HSE06 predicts that YF3 [P63/m] has a calculated E_gap of 10.43 eV.
r2SCAN predicts that tetragonal InPS4 [I-4, No. 82] has an electron band mass of 0.59 m₀.
r2SCAN+rVV10 gives orthorhombic Zn3Li2NaP3 [Imm2, No. 44] a volumetric mass density of 3.66 g/cc, a decomposition energy (negative if stable) of 76 meV per atom and a cohesion energy of 2.76 eV/atom.
r2SCAN gives hexagonal Pt9Ba2B6 [P6/mmm, No. 191] an energy width of the hyperbolic regime of 0.18 eV, a CIE 1976 a,b chroma of 15, a CIELAB lightness of 73, a red–green coordinate a* of 4, a b* component in CIE L*a*b* color space of 14 and a lowest principal plasma energy of 3.48 eV.
a learned potential, Reuss's bound at 300 K, on a structure that the potential relaxed and DFT didn't predicts that CaCN2 [Pnnm] has a K_R (300 K, MLIP) of 68.1 GPa.
r2SCAN predicts that orthorhombic PtNa2H2 [Fdd2, No. 43] has a magnetization M of 0.00 μ_B/atom.
r2SCAN gives monoclinic Na3NO4 [Cm, No. 8] a calculated minimum direct energy gap of 4.75 eV.
r2SCAN gives pyrochlore Nd2Pb2O7 a compression modulus of 153 GPa.